monoclinic TaNbO5 in No. 12 by DFT-PBEsol => computed VBM–CBM gap 1.8 eV
trigonal Y3Sc2InP6 in No. 156 by DFT-PBEsol (remark: doubtful: two programs disagree under PBEsol) => ΔE_f -1.3 eV/atom
monoclinic Pb3SeO6 in No. 11 by rev-vdW-DF2 (remark: doubtful) => ⟨d⟩ from the Se site to its 4 NNs 1.684 Å
tetragonal GaSnTe2 in No. 123 by vdW-DF-cx => mean density of states in a window of roughly ±0.2 eV centred on E_F 0.523 states/eV per atom, average electron speed at the Fermi level 5.703 10⁵ m/s
HfZrO4 in Pmmn by DFT-PBE => maximum distance from Zr to its first-shell neighbors 2.077 Å
orthorhombic Sn2ZnO3 in No. 35 by SevenNet-0 (machine-learned potential) (remark: doubtful: it relaxed to a cell whose proportions differ from the given one's by over 8%) => ΔE_f -1.2 eV/atom
LiInOTe in Pmm2, -1.5% biaxial strain in the (001) plane by DFT-PBE => lowest Γ-point phonon frequency excluding acoustic modes (imaginary reported as negative) 58.12 cm^-1
tetragonal CsLaIrO4 in No. 107 by DFT-PBEsol => mean density of states in a window of roughly ±0.2 eV centred on E_F 0.668 states/eV per atom